First-principles data

At the G0W0@ωB97X-D3(BJ)//ωB97X-D3(BJ) level, gaseous SiCl2(OEt) (name: dichloro(ethoxo)silicon) (remark: not checked against measurements) shows an electron binding energy of occupied level 19, numbered downward from the highest with degenerate levels taken together of 24.8 eV, an electron binding energy of occupied level 20, numbered downward from the highest with degenerate levels taken together of 25.2 eV, an electron binding energy of occupied level 21, numbered downward from the highest with degenerate levels taken together of 25.8 eV and an electron binding energy of occupied level 22, numbered downward from the highest with degenerate levels taken together of 31.8 eV.
According to G0W0@ωB97X-D3(BJ)//ωB97X-D3(BJ), gaseous TMCTS (name: 2,4,6,8-tetramethylcyclotetrasiloxane) has an electron binding energy of occupied level 19, numbered downward from the highest with degenerate levels taken together of 19.5 eV.